DFT results

* aluminum nitride, Sc(Al) defect, charge 0, atom: Al with 4 N at 1.89 to 1.93 Å, 4.9 Å from the defect: HSE06 ΔSCF on r²SCAN geometries (remark: such values missed their lab check, which had only other elements) core-level Al 2p binding-energy shift (relative to the perfect crystal) 0.16 eV
* sapphire (alumina), nearest-neighbor Oᵢ–Oᵢ pair, charge -2, atom: Al with 5 O at 1.79 to 1.88 Å, 1.8 Å from the defect: HSE06 ΔSCF on r²SCAN geometries (remark: such values missed their lab check, which had only other elements) core-level Al 2p binding-energy shift (relative to the perfect crystal) -0.75 eV
* amorphous Al2O3 on amorphous SiO2, Al atom (bonded to 1 H at 1.62 Å, 3 O at 1.77 to 2.10 Å and 1 Si at 2.43 Å; bonded to the added H; 2.1 Å into the amorphous Al2O3 from the interface) at an O vacancy with added H (charge -1; 1.2 Å into the amorphous Al2O3 from the interface) in a stack: HSE06 ΔSCF (remark: atoms' shifts narrowly missed their lab check; one small model of the interface; atoms move off their sites; the frozen core made Al's shifts 12% off in test molecules) core-level Al 2p binding-energy shift (relative to the same atom without the defect) -1.04 eV